Within rev-vdW-DF2, Sn4Zn4Te7Se (Cm) is found to have an enthalpy of mixing ΔH_mix from the Pmn21 end members SnZnSe2 and SnZnTe2 of 4.468 meV per atom.